Relaxed structures from a DFT study of C on Si's site next to C on Si's site in SiC (F-43m); 3C polytype

They can include metastable forms, forms that only their symmetry keeps from distorting, and reference structures, such as a clean host or a free molecule. Many lattices were held, and may come from another functional. Learned potentials proposed many of the starting structures, and made any amorphous part.

A supercell with the defect (47 C and 43 Si atoms, charge +1, net moment 1 μB), relaxed in r2SCAN:
90
Lattice="6.535 6.535 -4.3567 -6.535 4.3567 -6.535 -6.535 4.3567 6.535" pbc="T T T"
C -0.962 9.921 -9.991
Si -2.103 10.962 -8.781
C -1.084 7.654 -7.661
C -3.207 9.841 -7.664
C 1.096 9.801 -7.617
Si -2.16 8.738 -6.553
Si -4.391 6.577 -6.49
Si 2.194 8.704 -6.519
Si -4.339 10.906 -6.55
C -3.243 7.646 -5.451
C 1.083 7.623 -5.454
C -5.431 9.806 -5.458
C -1.094 9.842 -5.47
C -3.281 12.021 -5.465
C -1.087 5.441 -5.449
C -5.628 14.274 -5.334
C -5.467 5.733 -5.157
Si -2.171 6.534 -4.358
Si 2.165 6.537 -4.357
Si -4.38 8.688 -4.371
Si -0.006 8.726 -4.371
Si -6.537 10.877 -4.361
Si -2.202 10.903 -4.367
Si -4.393 4.4 -4.315
C -6.519 6.559 -4.33
Si -4.403 13.104 -4.341
C -7.497 5.573 -3.384
C -5.545 7.535 -3.355
C 1.087 5.447 -3.262
C -1.086 7.624 -3.27
C 3.253 7.627 -3.264
C -7.636 9.801 -3.258
C -3.287 9.786 -3.276
C 1.084 9.802 -3.273
C -5.438 11.967 -3.275
C -1.085 3.231 -3.24
C -3.243 5.44 -3.247
Si -2.159 4.336 -2.16
Si -6.518 4.395 -2.208
Si 2.194 4.376 -2.183
Si -4.379 6.518 -2.203
Si -0.005 6.529 -2.168
Si -8.692 6.557 -2.205
Si -6.554 8.687 -2.199
Si -2.192 8.701 -2.197
Si 2.167 8.724 -2.172
Si -8.725 10.896 -2.169
Si -4.355 10.874 -2.18
Si -0.009 10.896 -2.195
Si -6.5 13.094 -2.228
C -3.203 3.221 -1.058
C 1.095 3.274 -1.089
C -5.428 5.432 -1.084
C -1.081 5.419 -1.064
C -7.632 7.626 -1.082
C -3.284 7.617 -1.107
C 1.086 7.639 -1.076
C -9.847 9.81 -1.05
C -5.451 9.782 -1.111
C -1.099 9.796 -1.106
C -3.258 11.975 -1.078
C -0.963 0.901 -0.972
Si -4.333 4.331 0.004
Si 0.016 4.324 0.038
Si -6.537 6.526 -0.003
Si -2.19 6.509 -0.013
Si -8.728 8.718 0.007
Si -4.373 8.698 -0.014
Si -0.048 8.699 -0.015
Si -2.19 10.849 -0.013
Si -6.536 10.892 -0.021
Si -2.103 2.108 0.069
C -3.242 5.412 1.093
C -7.647 5.452 1.085
C -5.442 7.61 1.09
C -1.101 7.609 1.078
C -9.848 7.663 1.096
C -3.283 9.796 1.081
C -0.964 3.146 1.223
C -0.24 10.639 1.924
Si -2.188 8.703 2.135
Si -2.16 4.318 2.209
Si -8.73 6.543 2.181
Si -4.339 6.526 2.169
Si -6.531 8.697 2.188
C -3.308 3.276 3.304
C -5.443 5.447 3.252
C -3.253 7.639 3.266
Si -4.413 4.386 4.389
Si -6.503 6.489 4.38

A supercell with the defect (47 C and 43 Si atoms, charge +1, net moment 1 μB), relaxed in HSE06:
90
Lattice="6.535 6.535 -4.3567 -6.535 4.3567 -6.535 -6.535 4.3567 6.535" pbc="T T T"
C -0.958 9.924 -9.997
Si -2.099 10.964 -8.783
C -1.084 7.655 -7.662
C -3.205 9.843 -7.666
C 1.096 9.801 -7.617
Si -2.159 8.739 -6.553
Si -4.338 10.906 -6.551
Si -4.391 6.579 -6.486
Si 2.194 8.704 -6.519
C -3.241 7.648 -5.451
C 1.083 7.623 -5.454
C -5.431 9.806 -5.459
C -1.093 9.845 -5.471
C -3.282 12.022 -5.466
C -1.087 5.441 -5.449
C -5.466 5.742 -5.148
Si -2.17 6.534 -4.358
Si 2.164 6.537 -4.357
Si -4.381 8.686 -4.371
Si -0.007 8.727 -4.371
Si -6.537 10.877 -4.361
Si -2.203 10.904 -4.368
Si -4.392 4.403 -4.313
C -6.521 6.564 -4.325
Si -4.405 13.105 -4.342
C -7.49 5.581 -3.391
C -5.553 7.529 -3.36
C 1.087 5.447 -3.262
C -1.086 7.624 -3.27
C 3.253 7.627 -3.264
C -7.636 9.801 -3.258
C -3.288 9.785 -3.277
C 1.084 9.802 -3.273
C -5.438 11.967 -3.276
C -1.085 3.23 -3.24
C -3.241 5.44 -3.245
Si -2.158 4.336 -2.159
Si -6.518 4.398 -2.21
Si 2.195 4.377 -2.183
Si -4.381 6.519 -2.204
Si -0.005 6.528 -2.167
Si -8.69 6.557 -2.207
Si -6.554 8.686 -2.2
Si -2.192 8.701 -2.198
Si 2.167 8.724 -2.172
Si -8.726 10.896 -2.168
Si -4.355 10.874 -2.18
Si -0.01 10.896 -2.196
Si -6.5 13.095 -2.23
C -3.2 3.219 -1.057
C 1.095 3.274 -1.089
C -5.427 5.432 -1.083
C -1.08 5.417 -1.063
C -7.632 7.626 -1.082
C -3.285 7.617 -1.108
C 1.086 7.639 -1.076
C -5.451 9.782 -1.112
C -1.1 9.795 -1.107
C -3.258 11.975 -1.078
C -0.959 0.895 -0.969
C -9.849 9.811 -1.049
Si -4.332 4.33 0.004
Si 0.016 4.322 0.041
Si -6.536 6.526 -0.003
Si -2.191 6.508 -0.014
Si -8.728 8.718 0.007
Si -4.374 8.698 -0.014
Si -0.05 8.698 -0.016
Si -2.19 10.848 -0.013
Si -6.536 10.892 -0.022
Si -2.1 2.106 0.071
C -3.241 5.41 1.093
C -7.648 5.452 1.084
C -5.442 7.61 1.09
C -1.102 7.608 1.078
C -9.85 7.664 1.096
C -3.284 9.796 1.081
C -0.957 3.139 1.232
C 0.901 9.92 1.204
C -0.248 10.63 1.915
Si -2.189 8.703 2.133
Si -2.158 4.316 2.21
Si -8.731 6.544 2.181
Si -4.338 6.525 2.169
Si -6.531 8.696 2.189
C -3.309 3.276 3.306
C -5.444 5.447 3.252
C -3.253 7.639 3.267
Si -4.414 4.385 4.39
Si -6.503 6.487 4.38

A supercell with the defect (47 C and 43 Si atoms, charge +1, net moment 1 μB), relaxed in PBEsol:
90
Lattice="6.535 6.535 -4.3567 -6.535 4.3567 -6.535 -6.535 4.3567 6.535" pbc="T T T"
C -0.955 9.929 -9.987
Si -2.099 10.96 -8.781
C -1.083 7.653 -7.662
C -3.205 9.843 -7.666
C 1.095 9.8 -7.615
Si -2.161 8.736 -6.555
Si -4.338 10.905 -6.551
Si -4.398 6.569 -6.49
Si 2.194 8.704 -6.519
C -3.244 7.642 -5.452
C 1.081 7.622 -5.456
C -5.431 9.806 -5.459
C -1.096 9.844 -5.472
C -3.281 12.022 -5.467
C -1.085 5.44 -5.449
C -5.627 14.284 -5.324
C -5.491 5.721 -5.169
Si -2.171 6.533 -4.359
Si 2.164 6.538 -4.356
Si -4.384 8.682 -4.372
Si -0.007 8.727 -4.373
Si -6.536 10.878 -4.361
Si -2.206 10.903 -4.368
Si -4.4 4.4 -4.323
C -6.531 6.549 -4.339
Si -4.403 13.108 -4.347
C -7.488 5.584 -3.396
C -5.556 7.517 -3.373
C 1.086 5.448 -3.26
C -1.086 7.624 -3.27
C 3.252 7.627 -3.264
C -7.636 9.8 -3.259
C -3.29 9.782 -3.278
C 1.083 9.803 -3.274
C -5.436 11.968 -3.276
C -1.086 3.23 -3.24
C -3.244 5.44 -3.25
Si -2.16 4.335 -2.161
Si -6.52 4.398 -2.211
Si 2.194 4.377 -2.182
Si -4.383 6.518 -2.208
Si -0.006 6.53 -2.165
Si -8.689 6.554 -2.21
Si -6.553 8.681 -2.204
Si -2.191 8.703 -2.196
Si 2.166 8.723 -2.172
Si -8.727 10.894 -2.168
Si -4.354 10.875 -2.18
Si -6.504 13.098 -2.23
C -3.201 3.22 -1.056
C 1.094 3.275 -1.09
C -5.427 5.431 -1.083
C -1.082 5.418 -1.062
C -7.63 7.624 -1.083
C -3.285 7.617 -1.109
C 1.085 7.64 -1.074
C -5.45 9.778 -1.115
C -1.097 9.799 -1.103
C -3.258 11.975 -1.078
C -0.956 0.904 -0.964
C -9.847 9.809 -1.05
Si -4.332 4.33 0.004
Si 0.013 4.321 0.042
Si -6.536 6.525 -0.002
Si -2.191 6.511 -0.012
Si -8.726 8.717 0.006
Si -4.371 8.699 -0.012
Si -0.042 8.707 -0.007
Si -6.536 10.89 -0.024
Si -2.184 10.857 -0.006
Si -2.099 2.109 0.068
C -3.24 5.41 1.094
C -7.649 5.452 1.084
C -5.44 7.61 1.091
C -1.1 7.612 1.081
C -9.849 7.664 1.095
C -3.281 9.799 1.084
C -0.956 3.134 1.234
C -0.218 10.664 1.95
Si -2.182 8.71 2.143
Si -2.158 4.314 2.208
Si -6.544 4.363 2.161
Si -8.732 6.545 2.18
Si -4.336 6.525 2.17
Si -6.531 8.696 2.19
C -3.31 3.275 3.306
C -5.443 5.448 3.252
C -3.252 7.64 3.268
Si -4.414 4.381 4.392
Si -6.507 6.488 4.383

A supercell with the defect (47 C and 43 Si atoms, charge +1, net moment 1 μB), relaxed in RPBE:
90
Lattice="6.535 6.535 -4.3567 -6.535 4.3567 -6.535 -6.535 4.3567 6.535" pbc="T T T"
C -0.958 9.926 -9.984
Si -2.101 10.959 -8.779
C -1.084 7.653 -7.662
C -3.207 9.842 -7.665
C 1.095 9.8 -7.616
Si -2.161 8.736 -6.554
Si -4.338 10.904 -6.551
Si -4.395 6.57 -6.492
Si 2.194 8.704 -6.519
C -3.244 7.643 -5.452
C 1.081 7.622 -5.455
C -5.431 9.805 -5.459
C -1.095 9.843 -5.471
C -3.281 12.021 -5.467
C -1.085 5.44 -5.449
C -5.623 14.28 -5.327
C -5.483 5.72 -5.17
Si -2.171 6.533 -4.359
Si 2.164 6.538 -4.356
Si -4.382 8.684 -4.371
Si -0.007 8.727 -4.372
Si -6.537 10.877 -4.361
Si -2.204 10.903 -4.368
Si -4.397 4.398 -4.321
C -6.528 6.551 -4.338
Si -4.402 13.106 -4.347
C -7.493 5.578 -3.392
C -5.552 7.523 -3.367
C 1.086 5.448 -3.261
C -1.086 7.624 -3.27
C 3.252 7.627 -3.264
C -7.635 9.8 -3.259
C -3.288 9.784 -3.277
C 1.083 9.803 -3.274
C -5.437 11.968 -3.276
C -1.086 3.231 -3.241
C -3.244 5.44 -3.249
Si -2.16 4.336 -2.161
Si -6.521 4.397 -2.21
Si 2.194 4.377 -2.182
Si -4.382 6.519 -2.206
Si -0.006 6.53 -2.165
Si -8.69 6.554 -2.209
Si -6.553 8.683 -2.203
Si -2.191 8.703 -2.196
Si 2.167 8.723 -2.172
Si -8.727 10.894 -2.168
Si -4.354 10.875 -2.18
Si -6.504 13.096 -2.229
C -3.202 3.22 -1.057
C 1.094 3.275 -1.09
C -5.428 5.432 -1.083
C -1.082 5.419 -1.063
C -7.631 7.624 -1.083
C -3.285 7.617 -1.108
C 1.085 7.64 -1.074
C -9.846 9.809 -1.05
C -5.45 9.78 -1.114
C -1.098 9.799 -1.104
C -3.258 11.976 -1.078
C -0.959 0.908 -0.967
Si -4.333 4.331 0.004
Si 0.012 4.322 0.041
Si -6.536 6.526 -0.002
Si -2.19 6.511 -0.012
Si -8.726 8.717 0.006
Si -4.371 8.699 -0.012
Si -0.042 8.705 -0.009
Si -6.536 10.891 -0.023
Si -2.185 10.856 -0.007
Si -2.101 2.111 0.066
C -3.241 5.411 1.094
C -7.648 5.452 1.084
C -5.441 7.61 1.091
C -1.1 7.611 1.081
C -9.848 7.663 1.095
C -3.282 9.799 1.084
C -0.96 3.139 1.229
C -0.222 10.659 1.945
Si -2.183 8.709 2.142
Si -2.159 4.315 2.208
Si -6.544 4.362 2.162
Si -8.731 6.545 2.18
Si -4.337 6.526 2.17
Si -6.531 8.697 2.189
C -3.309 3.275 3.305
C -5.443 5.447 3.252
C -3.253 7.64 3.268
Si -4.413 4.382 4.391
Si -6.507 6.489 4.382
